First-principles data

r2SCAN+rVV10 run on BaBi2 (space group P21/m) finished: ρ = 8.20 g/cm^3, signed distance to the hull of all other phases (positive above) = -19 meV per atom, cohesive energy per atom = 3.24 eV atom⁻¹, total density of states (TDOS) at E_F = 0.12 per eV per atom
r2SCAN+rVV10 run on CoAl31Bi16Sb16 (space group C2, No. 5) finished: ρ = 5.29 g/cm^3, signed distance to the hull of all other phases (positive above) = 67 meV per atom, cohesive energy per atom = 3.30 eV atom⁻¹, total density of states (TDOS) at E_F = 0.11 per eV per atom
r2SCAN+rVV10 run on RbGaSe3 (space group P2_1/c, No. 14) finished: ρ = 4.29 g/cm^3, signed distance to the hull of all other phases (positive above) = 29 meV per atom, cohesive energy per atom = 3.28 eV atom⁻¹
r²SCAN run on Fe4Zn (space group Fmmm, No. 69) finished: ρ = 7.94 g/cm^3, signed distance to the hull of all other phases (positive above) = 9 meV per atom, cohesive energy per atom = 4.03 eV atom⁻¹, total density of states (TDOS) at E_F = 0.52 per eV per atom